First-principles data

tetragonal ThIrSi3 in #107, (1 0 0) surface, 6.4 Å film
functional: PBEsol
near-Fermi-level density of states (DOS, window half-width ≈ 0.2 eV): 0.569 states/eV per atom